{"compound": "Mo_2 supported on Si(100)(2×1)-Cl, two Cl per dimer (one on each dimer atom)", "system": "lowest-energy configuration found, surface reaction allowed", "method": "HSE06+D3(BJ)//r2SCAN+rVV10", "remark": "the same calculation in r2SCAN+rVV10 missed its lab check; an atom lies within the surface; may include a change of the surface itself; includes the cost of raising sunken adatoms to the surface; it reacts with the surface, and a lower structure may well be missing", "binding energy per atom relative to isolated adatoms (positive = bound) [eV]": 0.76}
{"compound": "4-atom Cu cluster on bare bixbyite In2O3(111)", "system": "minimum-energy configuration found, non-reacted with the surface", "method": "rev-vdW-DF2", "remark": "the same calculation in r2SCAN+rVV10 missed its lab check", "binding energy per atom relative to isolated adatoms (positive = bound) [eV]": 0.08, "reaction energy for cluster(N) → cluster(N−1) + isolated adatom, all adsorbed [eV]": 0.40, "formation energy per atom with respect to bulk metal [eV]": 0.83, "E_bind per atom, free-atom reference (positive = stable) [eV]": 2.77}
{"compound": "2-atom Mn cluster on single-layer hexagonal BN", "system": "minimum-energy configuration found, non-reacted with the surface", "method": "HSE06+D3(BJ)//r2SCAN+rVV10", "remark": "the same calculation in r2SCAN+rVV10 missed its lab check", "binding energy per atom relative to isolated adatoms (positive = bound) [eV]": -0.15, "reaction energy for cluster(N) → cluster(N−1) + isolated adatom, all adsorbed [eV]": -0.31, "E_bind per atom, free-atom reference (positive = stable) [eV]": 0.16}
{"compound": "5-atom W cluster on θ-TaN(0001) with a full layer of NH in the sites of the next N", "system": "minimum-energy configuration found, non-reacted with the surface", "method": "DFT (PBEsol)", "remark": "the same calculation in r2SCAN+rVV10 missed its lab check; a larger cell may hold a lower, longer shape; rests on an intact structure that is metastable against reacting with the surface; an idealized termination", "binding energy per atom relative to isolated adatoms (positive = bound) [eV]": 1.08, "reaction energy for cluster(N) → cluster(N−1) + isolated adatom, all adsorbed [eV]": 1.07, "formation energy per atom with respect to bulk metal [eV]": 2.98, "E_bind per atom, free-atom reference (positive = stable) [eV]": 6.16, "reaction energy for dissociation into adsorbed fragments of 3 and 2 atoms [eV]": 2.31}